## Nb2O5 in C2/m, Co substituting for Nb, 25% Co
TASK results
net spin magnetisation per cell: 4 Bohr magnetons
maximum local spin moment: 2.558 Bohr magnetons

## InAl2P3 in #156, point defect Zn(Al) (site 4 of 4), 1 in 16
r²SCANh results
remark: doubtful
net spin magnetisation per cell: 0.000 Bohr magnetons
maximum local spin moment: 0.000 Bohr magnetons

## CsVS2O8 in P-3, neutral Cs interstitial, 36-atom cell
DFT-PBEsol results
net spin magnetisation per cell: 7 Bohr magnetons
maximum local spin moment: 1.836 Bohr magnetons

## Cd2ZnSeTe2 in #156, point defect Sb(Te) (site 3 of 4), 1 in 16
r²SCAN+D3(BJ)-ATM results
remark: doubtful: the moment doesn't fit the electron count, so bands are partly filled on this k-mesh
net spin magnetisation per cell: 0.556 Bohr magnetons
maximum local spin moment: 0.147 Bohr magnetons

## trirutile-type NiTa2O6, point defect Ca(Ta), 1 in 8
DFT-PBEsol results
net spin magnetisation per cell: 5 Bohr magnetons
maximum local spin moment: 1.188 Bohr magnetons

## Ba3Sc2Bi4 in #12, neutral point defect Sc(Bi) (3-fold site), 27-atom cell
N12 results
remark: doubtful: the moment doesn't fit the electron count, so bands are partly filled on this k-mesh
net spin magnetisation per cell: 2.193 Bohr magnetons
maximum local spin moment: 0.445 Bohr magnetons

## orthorhombic CaZrO3 in #62, point defect Cd(Zr), 1 in 8
DFT-r2SCAN results
net spin magnetisation per cell: 2 Bohr magnetons
maximum local spin moment: 0.260 Bohr magnetons

## Nb4Pt5Sn5 in #1, point defect Al(Pt) (7-fold site), 1 in 10
SOGGA11 results
remark: doubtful
net spin magnetisation per cell: 0.342 Bohr magnetons
maximum local spin moment: 0.082 Bohr magnetons

## Ga2AlPSb2 in #119, neutral point defect Ga(Sb), 30-atom cell
DFT (LDA) results
net spin magnetisation per cell: 0.000 Bohr magnetons
maximum local spin moment: 0.000 Bohr magnetons

## palmierite-type Sr3V2O8, point defect P(O) (5-fold site), 1 in 32
r²SCAN+D3(BJ)-ATM results
net spin magnetisation per cell: 1 Bohr magnetons
maximum local spin moment: 0.410 Bohr magnetons

## Rb2OsF6 in #164, neutral point defect Cu(i), 27-atom cell
r²SCAN+rVV10 results
net spin magnetisation per cell: 5 Bohr magnetons
maximum local spin moment: 1.173 Bohr magnetons

## Cs2TlRhCl6 in Fm-3m, Te substituting for Cl, 1 in 24
DFT-r2SCAN results
net spin magnetisation per cell: 1 Bohr magnetons
maximum local spin moment: 0.376 Bohr magnetons

## Li4Ca3Si2N6 in #12, point defect C(N) (4-fold site), 1 in 12
DFT-r2SCAN results
net spin magnetisation per cell: 1 Bohr magnetons
maximum local spin moment: 0.392 Bohr magnetons

## kesterite Cu2ZnGeS4, point defect P(Ge), 1 in 5
r²SCAN+rVV10 results
net spin magnetisation per cell: 0.994 Bohr magnetons
maximum local spin moment: 0.145 Bohr magnetons

## Cd7ZnS5Se3 in P3m1, neutral Cd vacancy (site 3 of 7), 48-atom cell
AM05 results
remark: doubtful: the moment doesn't fit the electron count, so bands are partly filled on this k-mesh
net spin magnetisation per cell: 0.861 Bohr magnetons
maximum local spin moment: 0.192 Bohr magnetons

## β-MgMoO4 in C2/m, Ti substituting for Mo (site 1 of 2), 1 in 4
TASK results
net spin magnetisation per cell: 2 Bohr magnetons
maximum local spin moment: 0.724 Bohr magnetons

## BeZnSeTe in R3m, Bi substituting for Se, 1 in 7
DFT-PBEsol results
remark: doubtful
net spin magnetisation per cell: 0.325 Bohr magnetons
maximum local spin moment: 0.049 Bohr magnetons

## MnCuGa in #189, point defect Ge(Ga), 1 in 9
DFT-r2SCAN results
remark: doubtful
net spin magnetisation per cell: 31.2 Bohr magnetons

## clinopyroxene MgGeO3, point defect B(Ge), 25% B
MS0 results
net spin magnetisation per cell: 1 Bohr magnetons
maximum local spin moment: 0.680 Bohr magnetons

## ferroelectric KH2PO4, point defect Ge(P), 1 in 4
DFT-PBEsol results
net spin magnetisation per cell: 1 Bohr magnetons
maximum local spin moment: 0.200 Bohr magnetons

## Ca4N2Se in #63, point defect Br(Se), 1 in 4
DFT-PBEsol results
remark: doubtful: the moment doesn't fit the electron count, so bands are partly filled on this k-mesh
net spin magnetisation per cell: 0.772 Bohr magnetons
maximum local spin moment: 0.061 Bohr magnetons

## elpasolite Rb2NaNiF6, point defect Co(Ni), 1 in 4
DFT-r2SCAN results
net spin magnetisation per cell: 13 Bohr magnetons
maximum local spin moment: 3.316 Bohr magnetons

## Li2H4O2BrI in Pmm2, neutral H vacancy (site 1 of 2), 40-atom cell
vdW-DF2 results
net spin magnetisation per cell: 1 Bohr magnetons
maximum local spin moment: 0.316 Bohr magnetons

## glaserite-type Rb3NaRu2O8, neutral point defect V(Rb) (6-fold site), 42-atom cell
DFT-PBEsol results
net spin magnetisation per cell: 11 Bohr magnetons
maximum local spin moment: 0.766 Bohr magnetons

## Ba2ZnSi2O7 in #15, point defect Rb(Ba), 12.5% Rb
DFT-PBEsol results
remark: doubtful: the moment doesn't fit the electron count, so bands are partly filled on this k-mesh
net spin magnetisation per cell: 0.795 Bohr magnetons
maximum local spin moment: 0.088 Bohr magnetons

## Zn2SnSi2O8 in #12, neutral point defect Zn(Si), 26-atom cell
DFT-PBEsol results
remark: doubtful
net spin magnetisation per cell: 0.499 Bohr magnetons
maximum local spin moment: 0.113 Bohr magnetons

## Mn2PtNi5 in Pbam, Ga substituting for Pt, 1 in 4
DFT-PBEsol results
remark: doubtful
net spin magnetisation per cell: 36.2 Bohr magnetons

## YInO3 in #185, point defect Fe(In), 1 in 6
r²SCAN+rVV10 results
net spin magnetisation per cell: 5 Bohr magnetons
maximum local spin moment: 3.840 Bohr magnetons

## Cs2TeCl4I2 in #139, neutral point defect I(Te), 36-atom cell
DFT-PBEsol results
remark: doubtful
net spin magnetisation per cell: 0.500 Bohr magnetons
maximum local spin moment: 0.146 Bohr magnetons

## corundum-type In2O3 in #167, point defect Cu(In), 25% Cu
PBEsol+U results
net spin magnetisation per cell: 2 Bohr magnetons
maximum local spin moment: 0.901 Bohr magnetons

## Zr2TiS6 in #164, point defect N(S) (site 2 of 3), 1 in 24
vdW-DF2 results
remark: doubtful: the moment doesn't fit the electron count, so bands are partly filled on this k-mesh
net spin magnetisation per cell: 0.559 Bohr magnetons
maximum local spin moment: 0.077 Bohr magnetons

## SbSe2, point defect Bi(Se) (3-fold site) in a sheet, 1 in 48
DFT-HSE06 results
net spin magnetisation per cell: 1 Bohr magnetons
maximum local spin moment: 0.243 Bohr magnetons